DFT results

GW (G₀W₀@PBE) gives Ge1 O8 Si3 (#71) a computed band gap of 5.98 eV.